Computed values

With r2SCAN+rVV10, we obtain for Fr$_{2}$NaAlAs$_{2}$ (Ibam) an electric field gradient (EFG) V$_{zz}$ at francium nuclei of -8.76 ×10²¹ V/m², a η of the EFG at Fr of 0.52, an electric field gradient (EFG) V$_{zz}$ at sodium nuclei of 1.25 ×10²¹ V/m², a η of the EFG at Na of 0.50, an unsigned quadrupole coupling constant (QCC) of Na of 3.14 MHz and a position of the highest-frequency peak in the sodium NQR spectrum of 1.63 MHz.

With r2SCAN+U, we obtain for SrNpIrO$_{6}$ (P-31c) an electric field gradient (EFG) V$_{zz}$ at strontium nuclei of -6.35 ×10²¹ V/m², a η of the EFG at Sr of 0.30, an unsigned quadrupole coupling constant (QCC) of Sr of 46.8 MHz, a position of the highest-frequency peak in the strontium NQR spectrum of 7.75 MHz, an electric field gradient (EFG) V$_{zz}$ at oxygen nuclei of 8.13 ×10²¹ V/m² and a η of the EFG at O of 0.62.

Calculations on Au$_{3}$GaSn (C2/m) with DFT-r2SCAN yield an electric field gradient (EFG) V$_{zz}$ at gallium nuclei of 5.04 ×10²¹ V/m², a η of the EFG at Ga of 0.77, an unsigned quadrupole coupling constant (QCC) of Ga of 20.8 MHz, a position of the highest-frequency peak in the gallium NQR spectrum of 11.4 MHz, an electric field gradient (EFG) V$_{zz}$ at tin nuclei of -8.73 ×10²¹ V/m² and a η of the EFG at Sn of 0.42.

With DFT-r2SCAN, we obtain for FrCu$_{2}$F$_{6}$ (I4$_{1}$/amd) an electric field gradient (EFG) V$_{zz}$ at francium nuclei of -8.53 ×10²¹ V/m², a η of the EFG at Fr of 0.00, an electric field gradient (EFG) V$_{zz}$ at copper nuclei of -15.5 ×10²¹ V/m², a η of the EFG at Cu of 0.05, an unsigned quadrupole coupling constant (QCC) of Cu of 82.2 MHz and a position of the highest-frequency peak in the copper NQR spectrum of 41.1 MHz.

Calculations on Li$_{2}$YReN$_{4}$ (C2) with DFT-r2SCAN yield an electric field gradient (EFG) V$_{zz}$ at yttrium nuclei of 5.88 ×10²¹ V/m², a η of the EFG at Y of 0.43, an electric field gradient (EFG) V$_{zz}$ at rhenium nuclei of 20.5 ×10²¹ V/m², a η of the EFG at Re of 0.79, an unsigned quadrupole coupling constant (QCC) of Re of 961 MHz and a position of the highest-frequency peak in the rhenium NQR spectrum of 263 MHz.

Calculations on Y2MgRh4Ga3 (P-4m2) with DFT-r2SCAN yield an electric field gradient (EFG) V$_{zz}$ at yttrium nuclei of 1.39 ×10²¹ V/m², a η of the EFG at Y of 0.24, an electric field gradient (EFG) V$_{zz}$ at magnesium nuclei of 0.20 ×10²¹ V/m², a η of the EFG at Mg of 0.00, an unsigned quadrupole coupling constant (QCC) of Mg of 0.963 MHz and a position of the highest-frequency peak in the magnesium NQR spectrum of 0.289 MHz.

With r2SCAN+rVV10, we obtain for Sn$_{4}$SbTe$_{3}$ (I4/mmm) an electric field gradient (EFG) V$_{zz}$ at antimony nuclei of -8.23 ×10²¹ V/m², a η of the EFG at Sb of 0.00, an unsigned quadrupole coupling constant (QCC) of Sb of 108 MHz and a position of the highest-frequency peak in the antimony NQR spectrum of 32.4 MHz.

With DFT-r2SCAN, we obtain for Y3RuRh (P21/c) an electric field gradient (EFG) V$_{zz}$ at ruthenium nuclei of 7.36 ×10²¹ V/m², a η of the EFG at Ru of 0.78, an unsigned quadrupole coupling constant (QCC) of Ru of 81.9 MHz, a position of the highest-frequency peak in the ruthenium NQR spectrum of 22.5 MHz, an electric field gradient (EFG) V$_{zz}$ at rhodium nuclei of 8.84 ×10²¹ V/m² and a η of the EFG at Rh of 0.95.

Calculations on Y$_{2}$ZnMnO$_{6}$ (P2$_{1}$/c) with r2SCAN+U yield an electric field gradient (EFG) V$_{zz}$ at yttrium nuclei of -7.55 ×10²¹ V/m², a η of the EFG at Y of 0.35, an electric field gradient (EFG) V$_{zz}$ at zinc nuclei of -1.66 ×10²¹ V/m², a η of the EFG at Zn of 0.77, an unsigned quadrupole coupling constant (QCC) of Zn of 4.89 MHz and a position of the highest-frequency peak in the zinc NQR spectrum of 1.34 MHz.

With DFT-r2SCAN, we obtain for Be$_{2}$(BO$_{3}$)I (R-3c) an electric field gradient (EFG) V$_{zz}$ at beryllium nuclei of 0.51 ×10²¹ V/m², a η of the EFG at Be of 0.00, an unsigned quadrupole coupling constant (QCC) of Be of 0.649 MHz, a position of the highest-frequency peak in the beryllium NQR spectrum of 0.324 MHz, an electric field gradient (EFG) V$_{zz}$ at boron nuclei of 2.58 ×10²¹ V/m² and a η of the EFG at B of 0.00.

Calculations on MgCo$_{2}$(PO$_{4}$)$_{2}$ (C2/c) with r2SCAN+U yield an electric field gradient (EFG) V$_{zz}$ at magnesium nuclei of 0.95 ×10²¹ V/m², a η of the EFG at Mg of 0.35, an unsigned quadrupole coupling constant (QCC) of Mg of 4.58 MHz and a position of the highest-frequency peak in the magnesium NQR spectrum of 1.34 MHz.

Calculations on Hf$_{4}$MnPd (P4/mmm) with DFT-r2SCAN yield an electric field gradient (EFG) V$_{zz}$ at manganese nuclei of -1.27 ×10²¹ V/m², a η of the EFG at Mn of 0.00, an unsigned quadrupole coupling constant (QCC) of Mn of 10.2 MHz, a position of the highest-frequency peak in the manganese NQR spectrum of 3.05 MHz, an electric field gradient (EFG) V$_{zz}$ at palladium nuclei of -5.11 ×10²¹ V/m² and a η of the EFG at Pd of 0.00.

With r2SCAN+rVV10, we obtain for K$_{3}$Tl$_{5}$Br$_{8}$ (R-3m) an electric field gradient (EFG) V$_{zz}$ at potassium nuclei of -0.054 ×10²¹ V/m², a η of the EFG at K of 0.02, an unsigned quadrupole coupling constant (QCC) of K of 0.079 MHz and a position of the highest-frequency peak in the potassium NQR spectrum of 0.040 MHz.

With DFT-r2SCAN, we obtain for Sr$_{5}$Al$_{2}$Si$_{2}$N$_{8}$ (Pbcn) an electric field gradient (EFG) V$_{zz}$ at aluminum nuclei of 2.50 ×10²¹ V/m², a η of the EFG at Al of 0.56, an unsigned quadrupole coupling constant (QCC) of Al of 8.88 MHz, a position of the highest-frequency peak in the aluminum NQR spectrum of 2.52 MHz, an electric field gradient (EFG) V$_{zz}$ at silicon nuclei of -3.83 ×10²¹ V/m² and a η of the EFG at Si of 0.87.

Calculations on C$_{18}$H$_{20}$N$_{2}$ (P2$_{1}$/c) with r2SCAN+rVV10 yield an electric field gradient (EFG) V$_{zz}$ at nitrogen nuclei of -9.06 ×10²¹ V/m², a η of the EFG at N of 0.12, an unsigned quadrupole coupling constant (QCC) of N of 4.48 MHz and a position of the highest-frequency peak in the nitrogen NQR spectrum of 3.49 MHz.

Calculations on KIn$_{3}$O$_{2}$F$_{6}$ (P-3m1) with DFT-r2SCAN yield an electric field gradient (EFG) V$_{zz}$ at potassium nuclei of -2.03 ×10²¹ V/m², a η of the EFG at K of 0.00, an unsigned quadrupole coupling constant (QCC) of K of 2.96 MHz, a position of the highest-frequency peak in the potassium NQR spectrum of 1.48 MHz, an electric field gradient (EFG) V$_{zz}$ at indium nuclei of -19.4 ×10²¹ V/m² and a η of the EFG at In of 0.16.

With DFT-r2SCAN, we obtain for Sc$_{2}$MgGa$_{3}$ (Fmmm) an electric field gradient (EFG) V$_{zz}$ at magnesium nuclei of 1.94 ×10²¹ V/m², a η of the EFG at Mg of 0.08, an unsigned quadrupole coupling constant (QCC) of Mg of 9.32 MHz and a position of the highest-frequency peak in the magnesium NQR spectrum of 2.79 MHz.

With DFT-r2SCAN, we obtain for Ba$_{8}$AgGa$_{2}$ (C2/m) an electric field gradient (EFG) V$_{zz}$ at silver nuclei of 6.28 ×10²¹ V/m², a η of the EFG at Ag of 0.54, an electric field gradient (EFG) V$_{zz}$ at gallium nuclei of -3.69 ×10²¹ V/m², a η of the EFG at Ga of 0.61, an unsigned quadrupole coupling constant (QCC) of Ga of 15.3 MHz and a position of the highest-frequency peak in the gallium NQR spectrum of 8.10 MHz.

With r2SCAN+rVV10, we obtain for USr2Li2Te5 (C2/m, No. 12) an electric field gradient (EFG) V$_{zz}$ at lithium nuclei of 0.078 ×10²¹ V/m², a η of the EFG at Li of 0.80, an unsigned quadrupole coupling constant (QCC) of Li of 0.076 MHz, a position of the highest-frequency peak in the lithium NQR spectrum of 0.042 MHz, an electric field gradient (EFG) V$_{zz}$ at strontium nuclei of 2.74 ×10²¹ V/m² and a η of the EFG at Sr of 0.39.

Calculations on VMnRh$_{4}$Ga$_{2}$ (P4/mmm) with DFT-r2SCAN yield an electric field gradient (EFG) V$_{zz}$ at vanadium nuclei of -5.52 ×10²¹ V/m², a η of the EFG at V of 0.00, an unsigned quadrupole coupling constant (QCC) of V of 6.94 MHz, a position of the highest-frequency peak in the vanadium NQR spectrum of 1.49 MHz, an electric field gradient (EFG) V$_{zz}$ at manganese nuclei of -0.11 ×10²¹ V/m² and a η of the EFG at Mn of 0.00.

With DFT-r2SCAN, we obtain for Mn$_{2}$Rh$_{3}$Si (Cmmm) an electric field gradient (EFG) V$_{zz}$ at silicon nuclei of -0.56 ×10²¹ V/m² and a η of the EFG at Si of 0.01.

With r2SCAN+rVV10, we obtain for Tl$_{8}$Br$_{4}$Cl$_{3}$F (C2/m) an electric field gradient (EFG) V$_{zz}$ at fluorine nuclei of -1.18 ×10²¹ V/m² and a η of the EFG at F of 0.10.

Calculations on Y$_{6}$CP$_{2}$ (P2$_{1}$/c) with DFT-r2SCAN yield an electric field gradient (EFG) V$_{zz}$ at carbon nuclei of -0.47 ×10²¹ V/m², a η of the EFG at C of 0.94, an electric field gradient (EFG) V$_{zz}$ at phosphorus nuclei of -2.37 ×10²¹ V/m² and a η of the EFG at P of 0.72.

With DFT-r2SCAN, we obtain for Ba$_{3}$In$_{2}$PaO$_{9}$ (P-3m1) an electric field gradient (EFG) V$_{zz}$ at indium nuclei of -0.22 ×10²¹ V/m², a η of the EFG at In of 0.00, an unsigned quadrupole coupling constant (QCC) of In of 4.10 MHz and a position of the highest-frequency peak in the indium NQR spectrum of 0.683 MHz.